Computed values

defect chalcopyrite HgAl2S4, under 2 GPa
functional: PBE0
calculated band gap: 4.10 eV

monoclinic ordered Zr0.5Ti0.5O2 [C2/m, #12], +1.6% [010] uniaxial strain
functional: DFT-PBEsol
hole mass (harmonic mean over directions): 2.683 m_e
energy relative to the unstrained cell: 2.053 meV/atom
uniaxial stress, positive in tension: 3.335 GPa

hexagonal WC [P-6m2], on the lattice of WN
functional: LAK
density of states within about 0.2 eV of the Fermi level: 0.096 states/eV per atom

monoclinic ordered Ge0.25Si0.75O2 [C2, #5], -1.6% [100] uniaxial strain
functional: DFT-PBEsol
hole mass (harmonic mean over directions): 2.422 m_e

tetragonal FeCo2Ni [P4/mmm, #123]
functional: EAM (force field)
volume: 11.2 Å³ per atom

InBP2 [P-4m2], +3% biaxial strain in the (001) plane, other dimensions held
functional: DFT-PBE
energy relative to the unstrained cell: 18.41 meV/atom
mean in-plane stress, positive in tension: 5.344 GPa

tetragonal HgTeWO6 [P-421m, #113]
functional: DFT (LDA)
calculated smallest direct gap: 2.529 eV

InGaNAs [R3m]
functional: MACE-MPA-0 (machine-learned potential)
remark: without LO-TO splitting
top optical phonon: 448 cm⁻¹